When a substitutional Ga impurity in cubic diamond (C) (charge +1, spin 1, about C3v symmetry, nucleus: C with 3 C at 1.51 Å and 1 Ga at 1.76 Å, 2.95 Å from the atom with the most spin) is calculated with PBEsol on HSE06 geometries (remark: probably depends on the cell's size), the isotropic ¹³C hyperfine coupling a is -2.24 MHz, the axial ¹³C hyperfine coupling b (A∥ = a + 2b) is -0.59 MHz and the net spin on the atom (in its Voronoi cell) is 0.013 electrons.
We ran HSE06 on a pair made of a substitutional B impurity at the Si site and a substitutional Ge impurity at the Si site in 4H-SiC (4H polytype, charge 0, spin 1/2, on the hexagonal site of Si and the hexagonal site of Si, about C1 symmetry, nucleus: C with 4 Si at 1.88 to 1.89 Å, 2.96 Å from the atom with the most spin) and found that its isotropic ¹³C hyperfine coupling a is 13.3 MHz, its axial ¹³C hyperfine coupling b (A∥ = a + 2b) is 4.69 MHz, its net spin on the atom (in its Voronoi cell) is 0.042 electrons, its net s spin on the atom (in its PAW sphere) is 0.003 electrons and its net p spin on the atom (in its PAW sphere) is 0.025 electrons.